formula  system  theory  remark  molybdenum-oxygen distance in the activated complex (bond being broken) [Å]  transition-state net Bader charge of the adsorbate [e]  zero-point energy correction to the forward activation energy [eV]
loss of one O atom from adsorbed MoO2Cl2 to the Mo(110) surface, leaving MoOCl2* and O*, at a chlorine precoverage of 8.0 atoms per nm²  cell cross-section 1.12 nm^2  rev-vdW-DF2  the saddle has no imaginary mode on a rigid slab; the layer rearranges into a higher form than its reference, and a lower one may exist  2.86  -2.04  -0.01